formula; space group; method; result
MoWCr2N2; P4mm; PET-OMat-S (machine-learned potential); "elastic constant C44 109.9 GPa; Poisson's ratio (Hill average) 0.309; longitudinal speed of sound in a polycrystal 6.769 km/s; transverse speed of sound in a polycrystal 3.557 km/s; elastic Debye temperature 537.7 K"
RuNi3Si2; P-3m1, No. 164; PET-OMat-S (machine-learned potential); elastic constant C44 66.84 GPa
GeSSe; P3m1; MACE-MPA-0+D3(BJ) (machine-learned potential); elastic constant C44 6.93 GPa
In3AlP2Sb2; R3m; PBEsol; "elastic constant C44 22.69 GPa; Poisson's ratio (Hill average) 0.303; Vickers hardness (empirical estimate) 3.679 GPa; longitudinal speed of sound in a polycrystal 4.183 km/s; transverse speed of sound in a polycrystal 2.222 km/s; elastic Debye temperature 242.1 K"